Calculated properties

With r2SCAN+SOC + Boltzmann transport with a constant mean free path, we obtain for CsCl-type LiPd (Pm-3m, No. 221) (relaxed using the r2SCAN functional) (remark: the same calculation in r2SCAN missed its lab check) an apparent carrier density from the size of the mean Hall coefficient at 295 K of 7.23 ×10²² cm⁻³ and a Hall mobility at 295 K per nm of mean free path of 0.838 cm²/(V s).